Calculated properties

crystal	system	method	remark	stable charge state at the CBM of 4H-SiC [e]
an O vacancy near the interface of nitrided SiO2 on the polar faces of 4H-SiC	2.0 Å into the amorphous SiO2 from interface 1, the Si face, (0001), of 4H-SiC against nitrided SiO2, at a site bonded to 2 Si	TASK	one site in one model; shallow levels aren't counted; the carrier is trapped on other atoms nearby; its rebonding leaves an atom further out short of a bond	0.00